DFT results

Within SOGGA, a (101̄0)-oriented surface of Sc₃Pt₂Sn₃ (P6̄2m, no. 189) (6.4 Å film) (remark: doubtful: it includes the strain energy of another functional's geometry) is found to have an E_surf of 1.66 J/m2.

Neutral Cuᵢ in SrMgCu₁₀ (Pmmm, no. 47) (24-atom cell) was studied in HSE06, where its density of states N(E) averaged over approximately E_F ± 0.4 eV equals 0.271 states/eV per atom.

Neutral Heᵢ in Sc₅Al₃ (P4/mmm, no. 123) (32-atom cell, Sc-rich) was studied in r²SCAN, where its ΔE_f equals 1.83 eV.

Neutral Asᵢ in Zr₇As₄ (P1̄, no. 2) (44-atom cell, Zr-rich) was studied in LDA (remark: doubtful: it includes the strain energy of another functional's geometry), where its ΔE_f equals 3.29 eV.

VPt2S6 (P-3m1) was studied in r2SCAN+rVV10, where its unit-cell parameter a equals 3.484 Å and its c equals 15.86 Å.

A (100)-oriented surface of CaAu₂GaAl (P4/nmm, no. 129) (4.3 Å film) was studied in r2SCAN+SOC (remark: doubtful), where its density of states N(E) averaged over approximately E_F ± 0.2 eV equals 0.427 states/eV per atom.

Te_Se (site 6 of 7) in Ti₂Pt₂SSe₇ (P3m1, no. 156) (1 in 21) was studied in r2SCAN+D3(BJ), where its substitution energy E_sub equals 0.70 eV.

Within HSE06, Sn substituting for Sb (4-fold site) in La2IrNi4Sb3 (P-4m2) (8.33% Sn) is found to have a density of states N(E) averaged over approximately E_F ± 0.4 eV of 0.570 states/eV per atom.

Within r2SCAN+SOC, In substituting for Cu in Ca2CuO3 (Immm) (1 in 5) is found to have a density of states N(E) averaged over approximately E_F ± 0.4 eV of 0.161 states/eV per atom.

FeCo₃Pt₄Ni₆ (Pm, no. 6) was studied in EAM (force field), where its compression modulus equals 179 GPa.

A (112̄0)-oriented surface of AuGaS₂ (R3̄m, no. 166) (7.2 Å film) was studied in HSE06, where its calculated band gap equals 3.07 eV.

Within HSEsol, a (001)-oriented surface of AgNO₃ (P2₁2₁2, no. 18) (10.2 Å film) is found to have a calculated band gap of 4.05 eV.

Within optB88-vdW, Ca_Ta in TaMoN (P4/nmm, no. 129) (1 in 8) is found to have a density of states N(E) averaged over approximately E_F ± 0.4 eV of 0.292 states/eV per atom.

Within PBEsol, S_N (site 3 of 6) in Zr₂TiNb₃N₆ (P3m1, no. 156) (1 in 24) is found to have a substitution energy E_sub of 2.87 eV.

Within HISS, Si_C (next to 5 Nb and 1 Ti) in TiNb₂WC₂ (Pm, no. 6) (1 in 8) is found to have a density of states N(E) averaged over approximately E_F ± 0.4 eV of 0.309 states/eV per atom.

Sc₆SiSe₃S₂ (C2/m, no. 12) was studied in LDA, where its density of states N(E) averaged over approximately E_F ± 0.4 eV equals 0.476 states/eV per atom.

Within r²SCAN, a neutral Ti vacancy (next to 4 Bi and 8 Ti) in Ti7Bi (I4/mmm) (32-atom cell) is found to have a mean outward NN displacement Δr around the defect of -0.003 Å and a displacement d_max of the most displaced host atom of 0.074 Å.

Within PBEsol, a neutral Mn vacancy in a sheet of MnS2 (36-atom cell, Mn-rich) is found to have a ΔE_f of 4.16 eV.

MnMoPtNi (Pmmm) was studied in WC (remark: doubtful), where its net spin moment equals 0.26 Bohr magnetons per atom.

Ca_Sr in SrMg₁₁Pt (C2/m, no. 12) (1 in 4) was studied in OFR2, where its density of states N(E) averaged over approximately E_F ± 0.4 eV equals 0.489 states/eV per atom.

Within HSE06, W substituting for Ti in TiNb2Pt (P42/mmc) (1 in 8) is found to have a density of states N(E) averaged over approximately E_F ± 0.4 eV of 0.618 states/eV per atom.

BiSb₃Te₆ (C2, no. 5) was studied in LDA, where its density of states N(E) averaged over approximately E_F ± 0.4 eV equals 0.576 states/eV per atom.

Within PBEsol, the (11-20) surface of PtCu3 (R-3m) (4.0 Å film) is found to have a density of states N(E) averaged over approximately E_F ± 0.2 eV of 0.759 states/eV per atom.

Within r²SCAN, CdSn₅Te₅S (Cm, no. 8) is found to have a crystallographic density D_x of 6.056 g/cc, a mean distance to the closest neighbouring atom of 2.889 Å, a unit-cell parameter a of 7.660 Å, a lattice constant b of 13.11 Å, a c of 8.014 Å and an angle β between the conventional lattice vectors a and c of 110.4 deg.